Calculated properties

We ran r2SCAN ΔSCF on r2SCAN+rVV10 geometries on a C atom (in C11H24N3Zr; bonded to H, 2 C and Zr; one of 5 alike) of reacted ZrCp(NMe2)3 (turned into C11H24N3Zr (with H from the slab, on O)) on SiO₂ (amorphous, 4.1 surface OH per nm²) (coverage 0.69 per nm²) (remark: its lab check passed, but had no case like this; one small patch, and a learned potential made the glass; the surface is metastable, as it has a lower form; other products may be lower) and found that its BE(C 1s) relative to E_vac of the surface prior to adsorption (single-line experimental calibration) is 289.73 eV. We ran PBEsol on off-center O on Rh's site in RhSi (P213) (remark: not checked against measurements) and found that its defect formation energy relative to the lowest-energy O site at the Rh-rich limit where a native defect becomes spontaneous is 1.39 eV, its defect formation energy relative to the lowest-energy O site at the Si-rich limit where a native defect becomes spontaneous is 0.00 eV and its formation energy relative to the most stable O site, at the midpoint of the chemical potential range is 0.00 eV. When NH₂⁻ formation from gaseous SnCl(NH₂)₂ by electron-induced ion-pair dissociation, leaving SnCl(NH₂)⁺ is calculated with r2SCAN-D4//ωB97X-D3(BJ) (remark: not checked against measurements), the reaction threshold energy from thermochemistry at 0 K is 9.64 eV. When gaseous GeCl3(OMe) (name: trichloro(methoxy)germane) is calculated with ωB97X-D3(BJ), the zero-point energy EZP is 1.283 eV. When IrSi growth on Si-terminated IrSi(011) (unit cell with b < a < c) by thermal ALD with Ir(CH₂CHCH₂)₃ dosed first and SiH₃Cl second (doses: 10 Pa for 2 s then 100 Pa for 10 s, with 5 s purges) is calculated with a mean-field microkinetic model on optB88-vdW//rev-vdW-DF2 (worse than guessing on published processes) (remark: this model missed its lab check; growth from the precursor alone may be false; the model has no sink for the precursor's carbon, so any that stays limits growth; some by-products' volatility is assumed; unlimited, CVD-like growth from an endless supply of gas, off the film's composition, with solid C favoured), the net growth per cycle (GPC) of Ir at 300 °C is 7.9 atoms/nm², the net growth per cycle (GPC) of Si at 300 °C is 13 atoms/nm², the net growth per cycle (GPC) of Ir at 400 °C is 120 atoms/nm² and the net growth per cycle (GPC) of Si at 400 °C is 200 atoms/nm². When the band of the symmetric C-H stretch of CH3 bonded to Si (one mode per cell) at the reacting site after the step N-H* + SiMe2(NMe2)2 → N-SiMe(NMe2)2* + CH4 on β-Si3N4(0001) with 6.0 NH2 and 6.0 NH per nm² (1.5 nm² cell) is calculated with PBEsol (remark: the product may have lower forms), the d_avg of the bonds involved in the stretching mode is 1.104 Å. When the etch step HF(g) → F (on 1 Ti) + H (on 1 O) (HF splitting its H-F bond, starting over Ti and O) on fluorinated anatase TiO2(001), with 4.7 terminal F per nm² (1.28 nm² cell) is calculated with r2SCAN+rVV10, the ZPE correction to the activation energy from the adsorbed state is -0.07 eV, the ΔZPE‡ (separated reactants → TS) is 0.00 eV, the ZPVE correction to the adsorption energy before reaction is 0.06 eV and the ΔE_ZPE for the reaction, from isolated reactants to product is 0.08 eV. When an O atom (bonded to 3 In and 1 Zn; 3.32 Å from the defect) at an O vacancy (charge +2; the missing O was bonded to 2 In, 1 Ga and 1 Zn; nearest metals Zn at 2.0 Å, In at 2.2 Å, Ga at 2.3 Å, In at 2.6 Å and Zn at 3.1 Å) in non-crystalline In–Ga–Zn oxide with [In]:[Ga]:[Zn] = 4:2:3 is calculated with r2SCAN (remark: not checked against measurements; a learned potential made the glass; without the cell's charged background, about 0.2 eV higher per unit of positive charge; with the core hole its sign may differ), the initial-state oxygen 1s core-electron binding energy minus its mean value in the film without defects is -0.30 eV and the initial-state ΔBE(O 1s) vs. the same atom without the defect is -0.14 eV. We ran r2SCAN+rVV10 on ZrO₂, polar orthorhombic phase (Pca21) ((111) film at -3% biaxial strain, uniform polarization reversal with the polar and spacer layers swapping roles) (remark: not checked against measurements; the path passes a structure below both polar states) and found that its polarisation switching barrier is 22.8 meV per formula unit. We ran r2SCAN on HSE06 geometries on V_N–Hᵢ in sinoite (disilicon dinitride oxide) (charge +1, spin 1/2, about C1 symmetry, nucleus: Si with 1 H at 1.55 Å, 1 O at 1.59 Å and 2 N at 1.69 to 1.71 Å, 3.52 Å from the atom with the most spin, mean of 2 alike) (remark: this charge is never the stable one; the isotropic part lacks core polarization) and found that its isotropic part of the ²⁹Si hyperfine tensor is -199 MHz and its ²⁹Si anisotropic HFCC A_aniso (A∥ = A_iso + 2A_aniso) is -18.2 MHz. We ran r2SCAN on V_Lu in LuSi (lutetium monosilicide) (Cmcm) (remark: this method missed its lab check on diffusion in compounds) and found that its defect formation energy (effective), E_f^eff, for the on-stoichiometry crystal at 300 °C is 2.11 eV. We ran LDA on the PtSe₂/PtSe₂ bilayer in AbC CbA registry with the top layer rotated in plane by 180° (under a vertical pressure of 1 GPa, sites lettered from the bottom, anions in capitals) (remark: not checked against measurements) and found that its stacking energy (enthalpy) referenced to AbC AcB is 214.24 meV per unit cell and its vertical separation between the closest atomic planes of neighboring layers is 3.515 Å.